a (110)-oriented NaBa₂RuO₆ surface (Fm-3m, no. 225) (5.8 Å film) was studied in HSE06 (remark: doubtful: it includes the strain energy of another functional's geometry), where its E_surf equals 0.40 J/m². Within PBEsol, a neutral Pd vacancy (site 5 of 5) in Pd14AuBi (P4/mmm) (32-atom cell, from the pure elements) is found to have a formation energy of 1.21 eV.